DFT results

## Se in P21/c, no spin
r2SCAN+rVV10 results
formation energy: 0.02 eV per atom
lab value: Se (monoclinic, P21/c): formation enthalpy = 2.14 kJ/mol (298.15 K, from thermodynamic cycle, relative to trigonal Se)

## intermetallic Li$_2$CdSn in Fm-3m, no. 225
r²SCAN results
formation energy: -0.32 eV per atom